Simulation summary

a free-standing (111) film of 5 cation layers cut from polar orthorhombic (Pca21) HfO2, polar axis c, with 4 H2O taken up on each face and 1 × (H⁺ taken off on the positive face and H⁺ added on the negative face) per 45 Å² cell
functional: r2SCAN on r2SCAN+rVV10 geometries
remark: not checked against measurements
γ_surf (mean of both faces, relative to the crystal and free H2O at 0 K): -0.33 J/m²
E_form from bulk monoclinic P21/c and free molecular H2O at 0 K: -31.2 meV per cation
total energy of the corresponding bulk phase relative to the bulk m-phase (P21/c): 61.7 meV per cation
reaction energy ΔE_rxn for H2O uptake (per cell, bare-film reference, negative if downhill): -10.278 eV

unsupported 4-cation-layer (010) slab cleaved from ferroelectric o-ZrO2 (Pca21), polar axis [001], no adsorbates
functional: r2SCAN on r2SCAN+rVV10 geometries
remark: not checked against measurements
γ_surf (mean of both faces): 1.84 J/m²
energy measured from that of the bulk P21/c monoclinic structure: 821.7 meV per cation
total energy of the corresponding bulk phase relative to the bulk m-phase (P21/c): 50.0 meV per cation
absolute electrostatic potential energy difference between the vacuum regions on either side of the slab: 0.00 eV

free-standing (111) slab of monoclinic (P21/c) Hf0.5Zr0.5O2 with 5 cation layers, 49 Å² in-plane cell with alternate Hf and Zr layers, 2 O removed and 2 NH substituted at each of the two surfaces
functional: PBEsol on r2SCAN+rVV10 geometries
remark: not checked against measurements
γ_surf (mean of both faces, relative to the crystal and free NH3 and H2O at 0 K): 1.91 J/m²
excess energy over the bulk monoclinic (P21/c) polymorph and free NH3 and H2O molecules at 0 K: 582.4 meV per cation
substitution energy relative to the clean slab, per O replaced by NH, with NH3 as reactant and H2O as by-product (negative if exothermic): 0.864 eV